When intermetallic V2Co9Zn (#123) is calculated with r²SCAN, the V 3d electron count per atom (filled states) is 3.9, the EF-referenced center of mass of the occupied V 3d partial DOS is -2.83 eV, the Co 3d electron count per atom (filled states) is 7.8, the EF-referenced center of mass of the occupied Co 3d partial DOS is -2.62 eV, the Zn 3d electron count per atom (filled states) is 9.9 and the EF-referenced center of mass of the occupied Zn 3d partial DOS is -7.78 eV. We ran r²SCAN on intermetallic ZrRh2In2 (#164) and found that its E_f is -0.6 eV/atom. We ran r²SCAN on HfTi2NiPd3As4 (Pm) and found that its Pd 4d electron count per atom (filled states) is 9.2, its EF-referenced center of mass of the occupied Pd 4d partial DOS is -3.75 eV, its As 4s electron count per atom (filled states) is 1.6, its EF-referenced center of mass of the occupied As 4s partial DOS is -12.11 eV, its As 4p electron count per atom (filled states) is 3.8 and its EF-referenced center of mass of the occupied As 4p partial DOS is -4.24 eV. We ran r²SCAN on the lanthanum yttrium cobalt phosphide LaY3Co8P8 (#123) and found that its average Bader charge of La is 1.56 e, its average Bader charge of Y is 1.73 e, its average Bader charge of Co is 0.01 e and its average Bader charge of P is -0.85 e. When the cobalt platinum oxide CoPt3O6 (#65) is calculated with r2SCAN+U, the c-axis electron effective mass is 1.3 m_0, the electron effective mass along a is 2.7 m_0 and the electron m* (∥ b) is 4.7 m_0. We ran r²SCAN on the cobalt indium germanide Co3InGe2 (#191) and found that its L* (CIELAB colour) is 75, its redness (a*) is 0.00, its colour coordinate b* is 5 and its C* (CIELAB color) is 5. When the strontium palladium germanide Sr2Pd6Ge (#225) is calculated with r²SCAN, the imaginary part of the interband dielectric function at 3 eV is 9.8 and the imaginary part of the interband dielectric function at 5 eV is 5.2. We ran r2SCAN+rVV10 on the silver hafnium sulfide Ag3HfS4 (#215) and found that its average atomic basin volume of silver from Bader analysis is 23.2 Å^3, its average atomic basin volume of hafnium from Bader analysis is 13.3 Å^3 and its average atomic basin volume of sulfur from Bader analysis is 32.1 Å^3. We ran r²SCAN on intermetallic MgNiIrGa (#216) and found that its logarithmic volume derivative of the magnetic moment is 4.74 and its bulk modulus is 167 GPa. We ran r²SCAN on intermetallic URh6In (#123) and found that its In-site Vzz is 2.77 ×10²¹ V/m², its In-site field-gradient asymmetry parameter is 0.00, its In quadrupolar coupling magnitude is 51.7 MHz and its maximum indium nuclear quadrupole resonance (NQR) frequency is 8.62 MHz. We ran r2SCAN shifted to the HSE06 gap on cubic perovskite rubidium calcium hydride and found that its direct absorption edge (α = 10 μm⁻¹) is 4.65 eV, its direct optical absorption coefficient α at λ = 589 nm is 0.00 per μm and its η_max of an ideal 0.5 μm thick solar cell (direct transitions only) is 0.0 %. When the hafnium zirconium silicide HfZrSi (#189) is calculated with r²SCAN (remark: metallic, and in good metals electrons carry most of the heat), the B/G is 1.58, the longitudinal sound velocity is 5.48 km/s, the shear-wave speed cs is 3.21 km/s, the average acoustic velocity is 3.56 km/s, the Debye temperature (ΘD) is 395 K and the minimum lattice thermal conductivity κ_min is 0.92 W m-1 K-1. When CsNbO(P2O7) (P21/c) is calculated with r²SCAN, the average atomic basin volume of cesium from Bader analysis is 37.6 Å^3, the average atomic basin volume of niobium from Bader analysis is 9.3 Å^3, the average atomic basin volume of phosphorus from Bader analysis is 2.8 Å^3 and the average atomic basin volume of oxygen from Bader analysis is 17.1 Å^3. When intermetallic Y2Rh5Zn2Sn (#127) is calculated with r²SCAN, the cell volume per atom is 17 Å^3/atom. We ran r²SCAN on the copper zinc tungsten oxide Cu3ZnW4O16 (#1) and found that its minimum tungsten–oxygen bond distance d_min is 1.76 angstrom, its minimum copper–oxygen bond distance d_min is 1.94 angstrom and its minimum zinc–oxygen bond distance d_min is 2.00 angstrom. We ran r²SCAN on intermetallic La3IrPt (#12) and found that its ratio of absorption cross-section to particle volume for a small sphere suspended in water at wavelengths of 400 to 700 nm is 17 μm²/μm³ and its ratio of absorption cross-section to particle volume for a small sphere suspended in water at wavelengths of 700 to 1350 nm is 7.1 μm²/μm³. We ran r²SCAN on YScPtAu (P4mm) and found that its Drude plasma frequency is 5.93 eV, its root-mean-square Fermi velocity is 6.23 ×10⁵ m/s, its ρ·λ is 9.23 ×10⁻¹⁶ Ω m², its minimum unscreened plasma frequency is 5.52 eV, its largest principal plasma frequency is 6.12 eV and its resistivity–mean free path product along the best axis is 8.83 ×10⁻¹⁶ Ω m². When rhombohedral Lu6UO12 is calculated with r²SCAN, the cell volume per atom is 13 Å^3/atom. We ran r²SCAN on BaMg2Pt2 (I4/mmm) and found that its Ba-site Vzz is 7.46 ×10²¹ V/m², its Ba-site field-gradient asymmetry parameter is 0.00, its Ba quadrupolar coupling magnitude is 42.6 MHz, its maximum barium nuclear quadrupole resonance (NQR) frequency is 21.3 MHz, its Mg-site Vzz is 0.66 ×10²¹ V/m² and its Mg-site field-gradient asymmetry parameter is 0.00. When the lithium uranium chloride Li2UCl5 (#59) is calculated with r2SCAN+U, the modulus of the U atomic spin moment with SO coupling is 2.62 μ_B. When Mg6ZnGa (I4/mmm) is calculated with r²SCAN, the average Bader charge of Mg is 0.62 e, the average Bader charge of Zn is -1.63 e and the average Bader charge of Ga is -2.09 e. When intermetallic Sc2Ga (#194) is calculated with r²SCAN, the logarithmic volume derivative of the magnetic moment is 0.26 and the bulk modulus is 76.9 GPa. We ran r2SCAN+U+rVV10 on Ga2TiF6 (C2/m) and found that its convex hull distance ΔE_hull is 200 meV atom⁻¹ and its crystallographic density Dx is 3.69 g/cm^3. We ran r²SCAN on La3(SeO3)4F (#186) and found that its E_f is -2.2 eV/atom. When the cesium potassium hydride Cs2K3H5 (#12) is calculated with r2SCAN+rVV10, the Cs 5p electron count per atom (filled states) is 6.0, the occupied Cs 5p band center relative to the valence band maximum is -8.11 eV, the K 3p electron count per atom (filled states) is 6.0, the occupied K 3p band center relative to the valence band maximum is -13.10 eV, the H 1s electron count per atom (filled states) is 1.6 and the occupied H 1s band center relative to the valence band maximum is -0.47 eV. When the yttrium silver oxide Y2AgO4 (#139) is calculated with r²SCAN, the visible transmittance T_vis at a film thickness of 10 nm is 97 %, the width of the hyperbolic region is 1.65 eV and the ⟨ε2^inter⟩ (800–2500 nm) is 0.01. We ran r²SCAN on MnCr2S4 (manganese thiochromite) (#12) and found that its 11 component of the elastic stiffness tensor in Voigt notation is 130 GPa, its 12 component of the elastic stiffness tensor in Voigt notation is 48.9 GPa, its 13 component of the elastic stiffness tensor in Voigt notation is 35.4 GPa, its 22 component of the elastic stiffness tensor in Voigt notation is 164 GPa, its 23 component of the elastic stiffness tensor in Voigt notation is 29.6 GPa and its 33 component of the elastic stiffness tensor in Voigt notation is 130 GPa. When the lithium gold iodide LiAuI6 (#2) is calculated with r2SCAN+rVV10, the electron effective mass parallel to the layers is 1.7 m_0, the electron DOS mass mde is 1.8 m_0, the Nc at 300 K is 6e+19 per cm³, the energy separation between the two lowest conduction bands is 0.90 eV, the hole mass is 1.3 m_0 and the hole effective mass parallel to the layers is 2.2 m_0. When In2UTe3 (C2/m) is calculated with r2SCAN+rVV10, the cell volume per atom is 34 Å^3/atom. We ran r²SCAN on the lanthanum rhodium platinum boride LaRh2PtB (#123) and found that its L* (CIELAB colour) is 78, its redness (a*) is 0.00, its colour coordinate b* is 3 and its C* (CIELAB color) is 3. When RaAl2S4 (Cccm) is calculated with r2SCAN+rVV10, the electron effective mass along a is 0.47 m_0, the electron m* (∥ b) is 0.60 m_0 and the c-axis electron effective mass is 1.6 m_0. When Rb2K2F5 (Cmce) is calculated with HSE, the calculated VBM–CBM gap is 0.1 eV.